Calculated properties

NbLi2O3 (010) surface in C2/m, d_slab = 8.8 Å by r2SCAN+D3(BJ)-ATM → electron affinity 2.8 eV
PtSnO4 (110) surface in I41md, d_slab = 6.9 Å by r2SCAN → electron affinity 6.5 eV